SCAN+rVV10 predicts that neutral antisite Ta on the Ti sublattice (site 2 of 3) in Ti3TaAl2N2 in P3m1 (32-atom cell, from the pure elements) (remark: doubtful: it includes the strain energy of another functional's geometry) has a formation energy of 1.02 eV.

r2SCAN+rVV10 predicts that Al at the Ge position (site 2 of 2) in Co2Ge3O8 in C2/m (1 in 6) (remark: doubtful: the run may have ended in a false, metastable or unconverged electronic or spin state) has a largest spin moment on one atom of 2.699 μB.